DFT results

Crystal & Space group & Case & Method & Remark & γ_surf [J/m2] & expt. \\
\hline
Au2 Ba1 Mg1 Zn1 & I-4m2 & (100) surface plane, slab thickness = 4.3 Å & GGA-PBEsol & - & 0.77 & - \\
As1 Ga2 In3 Sb4 & Imm2 & (100) surface plane, slab thickness = 6.7 Å & GGA-PBEsol & - & 0.52 & - \\
Ra2 Si1 & Fm-3m & (311) surface plane, slab thickness = 9.7 Å & HSE12s & doubtful: it includes the strain energy of another functional's geometry & 0.38 & - \\
MgHg2S3 & Cmc21 & (100) surface, 18.4 Å film & GGA-PBEsol & - & 0.23 & - \\
Al1 Co1 Ir2 & P3m1 & (11-20) surface plane, slab thickness = 8.1 Å & HSE & doubtful: it includes the strain energy of another functional's geometry & 2.22 & - \\
Mg1 S8 V4 & F-43m & (001) surface plane, slab thickness = 14.6 Å & GGA-PBEsol & - & 0.35 & - \\
scheelite CaWO4 & - & (101) surface plane, slab thickness = 9.5 Å & r²SCAN & - & 0.70 & - \\
Mg1 Ru2 Sn2 & P4/mbm & (100) surface plane, slab thickness = 7.4 Å & HSE & doubtful: it includes the strain energy of another functional's geometry & 1.93 & - \\
Ag4 Ni1 Sc5 & P4/mmm & (110) surface plane, slab thickness = 6.9 Å & PET-OMat-S (machine-learned potential) & - & 1.04 & - \\
Mg1 Sr1 Zn2 & R-3m & (11-20) surface plane, slab thickness = 6.9 Å & GGA-PBEsol & - & 0.76 & - \\
Ba1 Bi2 Mg1 & P4/nmm & (100) surface plane, slab thickness = 9.3 Å & MACE-MPA-0 (machine-learned potential) & - & 0.46 & - \\
Ag2 Ca3 Zn1 & P4/mmm & (101) surface plane, slab thickness = 13.8 Å & HSE & doubtful: it includes the strain energy of another functional's geometry & 0.73 & - \\
Cr3Fe3GeAs2 & P-62m & (10-10) surface, 5.1 Å film & r²SCAN & doubtful & 1.33 & - \\
Nb3 Ta4 & R-3m & (0001) surface plane, slab thickness = 19.8 Å & PET-OMAD-S (machine-learned potential) & - & 2.64 & - \\
Fe5 Ni1 & C2/m & (010) surface plane, slab thickness = 3.6 Å & GGA-PBEsol & not the ground state & 2.90 & - \\
Se1 Zn1 & R3m & (11-20) surface plane, slab thickness = 6.0 Å & HSEsol & doubtful: it includes the strain energy of another functional's geometry & 0.43 & Se1 Zn1 (F-43m): surface energy 0.6 J/m² ((110) face, fracture energy, fracture experiments) \\
In1 Ti8 & I4/mmm & (100) surface plane, slab thickness = 17.7 Å & r²SCAN+D3(BJ)-ATM & doubtful: it includes the strain energy of another functional's geometry & 2.50 & - \\
As1 Ge1 Y2 & Cmcm & (001) surface plane, slab thickness = 7.9 Å & mBEEF & doubtful: it includes the strain energy of another functional's geometry & 1.16 & - \\
Hg1 Mg1 S2 & Pna21 & (010) surface plane, slab thickness = 4.1 Å & r²SCAN & - & 0.36 & - \\
As1 Ga3 In2 Sb4 & R3m & (11-20) surface plane, slab thickness = 6.6 Å & SOGGA & doubtful: it includes the strain energy of another functional's geometry & 0.55 & - \\
Pb1 S2 Sn1 & C2/m & (010) surface plane, slab thickness = 8.2 Å & HISS+SOC & doubtful: it includes the strain energy of another functional's geometry & 0.06 & - \\
Cd1 Cu2 Ge1 S1 Se3 & Cm & (010) surface plane, slab thickness = 12.0 Å & PET-OMat-S (machine-learned potential) & - & 0.43 & - \\
Al1 As2 In2 P1 & P-3m1 & (10-10) surface plane, slab thickness = 6.7 Å & r²SCAN+SOC & doubtful: it includes the strain energy of another functional's geometry & 0.44 & - \\
SrZnGa2Sn & Imm2 & (100) surface, 6.7 Å film & rMS-RPBEl & doubtful: it includes the strain energy of another functional's geometry & 0.58 & - \\
Bi1 Ca1 & P63/mmc & (10-10) surface plane, slab thickness = 4.2 Å & r²SCAN+SOC & doubtful: it includes the strain energy of another functional's geometry & 0.55 & - \\
Mg1 Sn1 Sr1 & Pnma & (001) surface plane, slab thickness = 13.1 Å & PBEsol+D3(BJ) & doubtful: it includes the strain energy of another functional's geometry & 1.13 & - \\
Au1 Sb1 Sn3 & P21/c & (010) surface plane, slab thickness = 6.7 Å & GGA-PBEsol & - & 0.40 & - \\
Ag3 Ca1 In1 & I4mm & (100) surface plane, slab thickness = 8.2 Å & HSE & doubtful: it includes the strain energy of another functional's geometry & 0.71 & - \\
TaMoO4 & I41md & (110) surface, 4.9 Å film & MS0 & doubtful: it includes the strain energy of another functional's geometry & 1.42 & - \\
IrCo5Ni & I4mm & (100) surface, 3.8 Å film & GGA-PBEsol & - & 2.83 & - \\
Ag1 I1 Te1 & C2/m & (010) surface plane, slab thickness = 4.2 Å & GGA-PBEsol & - & 0.29 & - \\
Ge3SiC & Cm & (010) surface, 7.3 Å film & HSE & doubtful: it includes the strain energy of another functional's geometry & 1.08 & - \\